{"compound": "gallium(III) arsenide", "system": "lead substitutional on gallium", "method": "r2SCAN with HSE06 band edges", "remark": "such peaks were too low in GaN; this method missed its lab check on levels", "emission peak if radiative (hole capture at charge 0) [eV]": 1.07}
{"compound": "Si-doped polar orthorhombic HfO2 (Pca2₁) with Si on 6.25% of cation sites", "system": "(001) epitaxial film, 0% biaxial strain, alloy modeled by one Hf30Si2O64 SQS", "method": "HSE06 on r2SCAN+rVV10 geometries", "remark": "not checked against measurements", "computed band gap (counting any defect levels) [eV]": 6.10}
{"compound": "near-interface Si dangling bond with three Si back-bonds at HfO2/Si(001)", "system": "0.7 Å into the Si from interface 2, the lower (001) face of Si against HfO2, total charge +1, reaction: Si-H + H on an anion → bare Si + H2", "method": "r2SCAN", "remark": "one path at one site in one model; may include a change elsewhere in the stack; only H's modes are counted, with one too many at the saddle; the same calculation in HSE06 missed its lab check", "zero-point correction to the forward barrier (with hydrogen) [eV]": -0.126, "zero-point correction to the forward barrier (with deuterium) [eV]": -0.089, "zero-point correction to the reverse barrier (with hydrogen) [eV]": -0.002, "zero-point correction to the reverse barrier (with deuterium) [eV]": -0.002, "zero-point correction to the reaction energy (with hydrogen) [eV]": -0.123, "zero-point correction to the reaction energy (with deuterium) [eV]": -0.087}
{"compound": "gaseous GeF3", "method": "PBE0-D3(BJ)", "Ge-F distance (centre to ligand) [Å]": 1.717, "intrinsic atomic orbital charge on the central Ge [e]": 1.53, "Bader charge on the central Ge [e]": 2.05}
{"compound": "an isolated pair of neutral K and Rb atoms", "system": "lowest electronic state found, spin-unrestricted", "method": "scalar-relativistic r2SCAN", "expectation value of S² (1.2 Å apart)": 2.24, "expectation value of S² (1.3 Å apart)": 0.00, "expectation value of S² (1.4 Å apart)": 0.00, "expectation value of S² (1.5 Å apart)": 0.00, "expectation value of S² (1.6 Å apart)": 0.00, "expectation value of S² (1.8 Å apart)": 0.00}
{"compound": "perovskite CaTiO3 with 1 Ti replaced by Ge in a supercell of 8 formula units", "system": "unstressed P-1 structure", "method": "PBEsol", "remark": "not checked against measurements", "lowest zone-center optical phonon (40-atom cell, no LO-TO splitting) [cm-1]": 63, "highest zone-center optical phonon (40-atom cell, no LO-TO splitting) [cm-1]": 800}
{"compound": "interstitial H in amorphous Ga-Zn oxide (Ga:Zn = 2:1)", "system": "168-atom sample no. 6, Fermi level at the conduction band minimum, against ½H2", "method": "HSE06 (relaxed in HSE06)", "remark": "a learned potential made the glass; not checked against measurements; includes a lasting rearrangement of the glass", "formation energy at the most stable site (charge -1, as a hydroxyl beside two trapped electrons) [eV]": 0.04}
{"compound": "clean Si(100)-p(2×2) asymmetric-dimer surface after addition of 10.2 Cl/nm²", "system": "one impact of a neutral 25 eV Ar atom, incident along the normal, aimed at a point 0.1 Å from the highest Si atom, on a line that passes 1.85 Å from Cl 1.0 Å above the top and 0.10 Å from Si at the top, slab at 0 K, at the moment of the greatest force on the projectile", "method": "RPBE on r2SCAN geometries", "remark": "not checked against measurements; one trajectory, not a mean", "potential energy (relative to the slab at rest and the projectile far away) [eV]": 15.73}
{"compound": "aqueous-phase [VOF3(H2O)]−", "system": "distorted trigonal bipyramidal, doublet", "method": "B3LYP-D4/C-PCM with no outer waters", "O-H bond length of the most positive H [Å]": 0.972, "zero-point energy [kJ/mol]": 87.5, "coordination number of V": 5}
{"compound": "monoclinic hafnium dioxide", "system": "titanium substitutional on hafnium, electrically neutral, 1x10^20 defects/cc", "method": "PBEsol (partly with r2SCAN force constants) + T-matrix and Boltzmann transport", "remark": "the same calculation in r2SCAN missed its lab check; the host's anharmonic force constants fit less well than usual", "mean phonon-defect scattering rate (1.5 THz) [ns⁻¹]": 1.0, "mean phonon-defect scattering rate (2 THz) [ns⁻¹]": 3.0, "mean phonon-defect scattering rate (3 THz) [ns⁻¹]": 14, "mean phonon-defect scattering rate (4 THz) [ns⁻¹]": 33, "mean phonon-defect scattering rate (6 THz) [ns⁻¹]": 52, "mean phonon-defect scattering rate (8 THz) [ns⁻¹]": 88}
{"compound": "methylated a-SiO2 slab modeling SiOCH, bearing 2.8 Si-CH3 groups and 1.4 OH groups per nm²", "system": "(2,4-dimethylpentadienyl)(ethylcyclopentadienyl)ruthenium adsorbed on a full inhibitor layer of bis(dimethylamino)dimethylsilane (bound by SiMe2(NMe2)2 + H* → SiC4H12N* + C2H7N; 0.7 per nm²), 1.45 nm² supercell", "method": "ωB97M-V//r2SCAN+rVV10", "remark": "not checked against measurements; one patch of a glass that a learned potential made; the slab may have a lower form", "molecular adsorption energy (negative if bound) [eV]": -0.85}
{"compound": "zb-GaN:La with La on 8.33% of cation sites", "system": "fully relaxed, single Ga44La4N48 SQS", "method": "r2SCAN+rVV10", "remark": "not checked against measurements", "lattice constant a [Å]": 4.575}
{"compound": "orthorhombic ZrCuSn", "space_group": "Pnma", "system": "geometry optimized at the r²SCAN level, axis convention b < a < c", "method": "r2SCAN", "ballistic conductance per area (across the (111) plane) [×10¹⁵ S/m²]": 0.342}
{"compound": "TiB2", "space_group": "P6/mmm", "system": "Co migration by the vacancy mechanism, on Ti's site, paired with a vacancy of Ti", "method": "RPBE on r2SCAN geometries", "remark": "the same calculation in r2SCAN missed its lab check; may not be converged with the cell's size", "activation energy of diffusion at a fixed vacancy concentration [eV]": 4.65}
{"compound": "bare Ir(111) surface", "system": "surface Ir atom (bonded to 9 Ir, and to 2 C of the adsorbate; 0.1 Å above the adsorbate-free surface's top heavy atom; one of 2 alike) beside intact adsorbed benzene, adsorbed at a surface density of 0.98 × 10¹⁴ per cm²", "method": "r2SCAN ΔSCF on r2SCAN+rVV10 geometries", "remark": "its lab check passed, but had no case like this", "core-level Ir 4f7/2 binding energy (from the Fermi level, calibrated to one measured line) [eV]": 60.63, "core-level Ir 4f7/2 binding-energy shift (relative to the substrate's own line) [eV]": -0.18, "initial-state part of the Ir 4f7/2 shift (relative to the substrate's own line) [eV]": -0.36, "final-state (screening) part of the Ir 4f7/2 shift (relative to the substrate's own line) [eV]": 0.18}
{"compound": "the gas-phase reaction [GaH2(OMe)]2 → 2 GaH2(OMe)", "method": "ωB97M-V//PBE0-D3(BJ)", "remark": "not checked against measurements", "dissociation enthalpy at 298 K [kJ/mol]": 186.9, "Gibbs energy of reaction at 298 K and 1 bar [kJ/mol]": 131, "Gibbs energy of reaction at 500 K and 1 bar [kJ/mol]": 92, "Gibbs energy of reaction at 700 K and 1 bar [kJ/mol]": 54}